{"compound": "(100)-oriented Ag1 F4 Pd1 surface", "space_group": "C2/m, No. 12", "method": "r²SCAN", "ΔE_ads(CO) with the XC functional of this run [eV]": -0.52, "intramolecular bond distance in adsorbed CO [angstrom]": 1.124}
{"compound": "PdAlF5", "space_group": "C2/c", "system": "(001) surface", "method": "r²SCAN", "ΔE_ads(CO) with the XC functional of this run [eV]": -1.06, "intramolecular bond distance in adsorbed CO [angstrom]": 1.124}
{"compound": "(11-20)-oriented I12 Na1 Os1 Sc6 surface", "space_group": "R-3, No. 148", "method": "r²SCAN", "ΔE_ads(CO) with the XC functional of this run [eV]": -0.58, "intramolecular bond distance in adsorbed CO [angstrom]": 1.125}
{"compound": "(100)-oriented F6 In1 Lu1 surface", "space_group": "Pmn21, No. 31", "method": "r²SCAN", "ΔE_ads(CO) with the XC functional of this run [eV]": -0.36}